Computed values

Li2Y2CdTe5 [P3m1] / HSE06 / E<sub>form</sub>: -1.31 eV/atom
KAuTe2 [P4/mbm] / r2SCAN / E<sub>form</sub>: -0.62 eV/atom
GdB<sub>5</sub>O<sub>9</sub> [P1, No. 1] / r2SCAN / E<sub>form</sub>: -2.78 eV/atom
monoclinic ReO<sub>2</sub> / r2SCAN / E<sub>form</sub>: -1.56 eV/atom [experimental value: formation enthalpy -432.6 kJ/mol (monoclinic, 298 K)]
BeGeN<sub>2</sub> [P-4m2, No. 115] / HSE06 / E<sub>form</sub>: -0.68 eV/atom
RbHSO<sub>4</sub>·H<sub>2</sub>O [P1, No. 1] / rev-vdW-DF2 / E<sub>form</sub>: -1.43 eV/atom
Cs<sub>3</sub>MnF<sub>6</sub> [I4/mmm, No. 139] / r2SCAN+U / E<sub>form</sub>: -2.97 eV/atom
ZrCuZn [Imma, No. 74] / r2SCAN / E<sub>form</sub>: -0.25 eV/atom